Crystal, Case, Method, Remark, In 3d core-level binding energy shift relative to the In average in the defect-free film [eV]
amorphous InGaZnO4 (cooled at 3 K/ps), "In atom (neighbours O at 2.17, 2.17, 2.19, 2.24, 2.28 and 2.31 Å; nearest metal Ga at 3.14 Å; 3.12 Å from the defect) at interstitial H (charge +1; as a hydroxyl; nearest metals Ga at 2.3 Å, In at 2.5 Å, In at 2.8 Å, In at 3.1 Å and Zn at 3.2 Å)", r2SCAN ΔSCF, "not checked against measurements; a learned potential made the glass; without the cell's charged background, about 0.2 eV higher per unit of positive charge", 0.27